Calculated properties

Task: estimate the DFT-PBEsol result for monoclinic AlCo2NiPt2 (C2/m) (+3% uniaxial strain along [001]).
Answer: near-Fermi-level density of states (DOS, window half-width ≈ 0.2 eV) 1.105 states/eV per atom, spin polarization near the Fermi level -58.94 %, maximum local spin moment 1.557 μ_B, strain-induced change in total energy 7.865 meV per atom and stress along the uniaxial loading direction (positive for tension) 6.488 GPa

Task: estimate the rev-vdW-DF2 result for ZrSn2S4Se2 (C2/m) (-1.5% biaxial strain in the (001) plane).
Answer: volume per atom 23.5 Å³/atom

Task: estimate the DFT-PBEsol result for tetragonal Hg2SbZr (I-4m2) (-1.6% biaxial strain in the (001) plane).
Answer: calculated band gap 0.00 eV

Task: estimate the PBE0@PBE result for orthorhombic AgAsF4 (Pmn2_1).
Answer: calculated band gap 4.89 eV